compound, system, theory, remark, "removal energy at the easiest site found, with any ligands taken from the surface [eV]"
"HBr/Si(100) at a coverage of 6.8 HBr per nm², starting from the clean p(2×2) buckled-dimer surface", "removal of one surface atom as SiBr2(g), 1.18 nm^2 surface supercell", rev-vdW-DF2//r²SCAN+rVV10, "not checked against measurements; a rebuilt layer, which a real surface needn't reach; an upper bound", 1.55